Calculated properties

compound; case; theory; remark; quadrupole coupling C_Q of ¹¹⁵In [MHz]
a-InGaZnO₄ at a low density of 4.75 g/cm³; In atom (bonded to 5 O at 2.08 to 2.13 Å), quenched, defect-free, sample ID 7; r2SCAN with semicore states; "such values missed their lab check, which had only other elements; a learned potential made the glass"; 139